Computed values

- ordered Mg0.5Cd0.5Cl2, isolated sheet, uniaxially strained in-plane by +2%, normal to a shortest lattice vector: PET-OMAD-S+D3(BJ) (machine-learned potential) lowest zone-center optical phonon frequency (negative if imaginary) 67.41 cm-1
- GeSi5 (Imm2), at 4 GPa: GFN1-xTB (tight binding) lowest zone-center optical phonon frequency (negative if imaginary) 92.62 cm-1
- monoclinic palladium platinum cobalt oxide PdPtCo2O4 (C2/m, monoclinic): SevenNet-l3i5 (machine-learned potential) lowest zone-center optical phonon frequency (negative if imaginary) 78.33 cm-1
- hexagonal zinc telluride ZnTe (P63mc, hexagonal): DFT-PBEsol lowest zone-center optical phonon frequency (negative if imaginary) 38.57 cm-1
- ScZnInO4 (R3m): DFT (LDA) lowest zone-center optical phonon frequency (negative if imaginary) 80.80 cm-1
- rhombohedral Al-Cu compound AlCu (R-3m, rhombohedral): EAM (force field) lowest zone-center optical phonon frequency (negative if imaginary) 157.9 cm-1
- CdSbS2Br (C2/m), +1.5% uniaxial strain along [100]: DFT-PBEsol lowest zone-center optical phonon frequency (negative if imaginary) 34.10 cm-1, orientationally averaged electronic relative permittivity ε_r,∞ 9.063, directionally averaged long-wavelength refractive index 3.011
- nickel oxide NiO, isolated sheet, -1% equibiaxial in-plane strain: rigid-ion Morse (force field) lowest zone-center optical phonon frequency (negative if imaginary) 503.1 cm-1
- PbBi2TiO6 (R3): MACE-MPA-0+D3(BJ) (machine-learned potential) lowest zone-center optical phonon frequency (negative if imaginary) 69.54 cm-1
- SrSnO2 (P4mm): optB88-vdW lowest zone-center optical phonon frequency (negative if imaginary) 135.4 cm-1
- InGaAlP3 (Cm), -3% uniaxial strain along [010]: DFT-PBE lowest zone-center optical phonon frequency (negative if imaginary) 79.04 cm-1, orientationally averaged electronic relative permittivity ε_r,∞ 9.873, directionally averaged long-wavelength refractive index 3.142
- tetragonal copper tin oxide CuSnO2 (P4mm, tetragonal): rev-vdW-DF2 lowest zone-center optical phonon frequency (negative if imaginary) 148.8 cm-1
- tetragonal Sr2SbTaO6 (I4/m, tetragonal): SevenNet-0 (machine-learned potential) lowest zone-center optical phonon frequency (negative if imaginary) -115.0 cm-1
- tetragonal Y-Ag-Ga compound Y2AgGa (P4/mmm, tetragonal), 3 GPa: PET-OMat-S (machine-learned potential) lowest zone-center optical phonon frequency (negative if imaginary) 98.79 cm-1
- cubic LaAlO3 (Pm-3m, cubic): DFT-PBEsol lowest zone-center optical phonon frequency (negative if imaginary) 150.7 cm-1
- cubic sodium oxide Na2O (Pn-3m, cubic), using the Ag2O cell parameters: LDA+U lowest zone-center optical phonon frequency (negative if imaginary) -155.8 cm-1
- CdCl2-type NiCl2: rev-vdW-DF2 lowest zone-center optical phonon frequency (negative if imaginary) 167.8 cm-1
- rhombohedral ordered ZnSe0.5Te0.5 (R3m, rhombohedral), -2% uniaxial strain parallel to [0001]: DFT-PBEsol lowest zone-center optical phonon frequency (negative if imaginary) 42.92 cm-1
- hcp Hf (P63/mmc): DFT-PBE lowest zone-center optical phonon frequency (negative if imaginary) 78.25 cm-1
- monoclinic calcium cadmium bromide CaCdBr4 (P2/m, monoclinic), -1.5% uniaxial strain parallel to [001]: PBE+D3(BJ) lowest zone-center optical phonon frequency (negative if imaginary) 48.88 cm-1, orientationally averaged electronic relative permittivity ε_r,∞ 3.705
- rhombohedral zirconium molybdenum nitride Zr4MoN5 (R-3m, rhombohedral): MACE-MPA-0 (machine-learned potential) lowest zone-center optical phonon frequency (negative if imaginary) 39.78 cm-1
- TaInPCl, sheet: DFT-PBE lowest zone-center optical phonon frequency (negative if imaginary) 21.28 cm-1
- orthorhombic Y-Co-Ga-Al compound Y2Co8GaAl (Cmmm, orthorhombic): PET-OMat-S (machine-learned potential) lowest zone-center optical phonon frequency (negative if imaginary) 74.95 cm-1
- rhombohedral AlBN2 (R3m, rhombohedral), +1% uniaxial strain parallel to [0001]: DFT-PBEsol lowest zone-center optical phonon frequency (negative if imaginary) 301.1 cm-1, orientationally averaged electronic relative permittivity ε_r,∞ 4.911, directionally averaged long-wavelength refractive index 2.216, linear birefringence (e-ray index minus o-ray index) 0.003